At the LDA level, GeWSe4 in P2/m shows an E_form of -0.2 eV atom⁻¹.